First-principles data

formula, space group, case, theory, remark, result
HCl on Si(100)-(2×1) with each dimer atom capped by a single Br, -, "adsorbed as the whole molecule, 0.85 per square nanometre", RPBE-D3//r²SCAN+rVV10, not checked against measurements, ΔE_ads (negative means binding) -0.18 eV
"aqueous conversion of [VOF2(H2O)3]⁺ (distorted octahedral, singlet) to [VOF2(H2O)2]⁺ (square pyramidal, singlet)", -, equation balanced using liquid H2O, PBE0-D3(BJ)/SMD//B3LYP-D4 with no outer waters, not checked against measurements, ΔG⦵ at 25 °C 7.3 kJ mol⁻¹
gaseous TeCl2, -, name: tellurium dichloride, binary-encounter-Bethe (BEB) theory on Hartree-Fock orbitals with an ωB97M-V threshold, not checked against measurements, total electron-impact ionization cross section at 70 eV 10.9 Å²; total electron-impact ionization cross section at 100 eV 10.3 Å²; total electron-impact ionization cross section at 200 eV 7.71 Å²; total electron-impact ionization cross section at 500 eV 4.33 Å²; total electron-impact ionization cross section at 1000 eV 2.57 Å²
amorphous phase of In-Ga-Zn-O with 1:3:2 cation stoichiometry, -, "O atom (bonded to 2 Ga and 1 Zn; 3.97 Å from the defect) at an O vacancy holding one H (charge -1; as H on metal; the missing O was bonded to 3 Ga and 1 Zn; nearest metals Ga at 2.0 Å, Ga at 2.2 Å, Ga at 2.4 Å, Zn at 2.4 Å and Ga at 3.0 Å)", HSE06 on r²SCAN geometries, "such values missed their lab check; a learned potential made the glass; it may ionize in a larger cell; metals trap two of the electrons, and in HSE06 such forms are almost never as stable as charge +1; includes a lasting rearrangement of the glass", C_Q (e²qQ/h) of ¹⁷O 5.27 MHz
wurtzite GaN, P63mc, "interstitial F next to interstitial H, charge 0, atom: N with 1 H at 1.01 Å, 3 Ga at 1.89 to 1.97 Å and 1 F at 2.31 Å, 1.0 Å from the defect", r2SCAN, -, ground-state q_Bader(N) -1.44 e; change in N Bader charge relative to the perfect crystal 0.17 e
InGaZnO4 (R3m) with [Sn_Ga] = 4.9×10²⁰ cm⁻³ (4% of all Ga sites), -, "gallium and zinc occupying different crystal layers, neutral dopant superlattice, r2SCAN cell parameters of the undoped host, SOC excluded", TASK on r²SCAN geometries, the same calculation in HSE06 missed its lab check, optical bandgap increase with EF raised rigidly in the undoped host bands to give the same electron count 0.721 eV; rigid-band electron optical effective mass of the undoped host at equal carrier density 0.369 m0; bare plasma energy for the same number of electrons in the rigid bands of the undoped host 1.35 eV
gaseous SbCl4, -, name: antimony tetrachloride, r²SCAN-D4//ωB97X-D3(BJ), not checked against measurements, vertical ionisation energy (VIE) 9.41 eV; adiabatic ionization potential 8.37 eV; EA_vert 3.42 eV; adiabatic electron affinity (EA_a) 4.33 eV; vertical electron detachment energy of the anion 4.77 eV
amorphous phase of In-Ga-Zn-O with 4:1:1 cation stoichiometry, -, "In atom (bonded to 6 O at 2.12 to 2.46 Å), defect-free, melt-quenched sample 2", LAK on r²SCAN geometries, "such values missed their lab check, which had only other elements; a learned potential made the glass", quadrupole coupling constant C_Q of ¹¹⁵In 278 MHz
N_O defect in melt-quenched amorphous InGaZnO4 (quench rate: 270 K/ps), -, "original local environment of the O site: 1 Ga at 1.87 Å, 2 Zn at 2.03 and 2.05 Å, 1 In at 2.26 Å", HSE06, "a learned potential made the glass; not checked against measurements, and a related check on crystals missed; a single hole may be bound too weakly; one site in one model", U_eff -1.04 eV
the gas-phase reaction MoCl5 + Si(OCH3)(OSiH3)3 → Mo(OSi(OSiH3)3)Cl4 + CH3Cl, -, second reactant: a molecular model of a methoxy group; surface modeled: silica, PW6B95-D3(BJ)//ωB97X-D3(BJ), not checked against measurements, enthalpy change of the reaction at 298 K -73.6 kJ mol⁻¹
gaseous V(iPr)Cl3, -, name: trichloro(isopropyl)vanadium, ωB97M-V without VV10//ωB97X-D3(BJ), -, μ 3.01 D
clean (111) facet of Pt, -, "reaction MoCl5 → MoCl4* + Cl* at a full inhibitor layer of 3-hexyne (bound by hexyne → C6H9* + ½ H2; 3.0 per nm²), 1.67 nm² supercell, gas pressure 10 Pa", transition-state theory on optB88-vdW//r²SCAN+rVV10, "not checked against measurements; a surface atom is drawn up, over an unknown barrier; an unconfirmed saddle; each molecule is taken to wait as the bound ion; with estimated vibrations", "log kb (base 10, backward reaction, s⁻¹) at 400 °C 9.7"